Calculated properties

r²SCAN gives the (10-10) surface plane of hexagonal intermetallic Y3Co8Sn4 [P63mc, #186] a workfunction of 2.99 eV. r²SCAN gives the (101) surface plane of tetragonal intermetallic SrPd2Zn2 [I4/mmm, #139] a workfunction of 3.12 eV.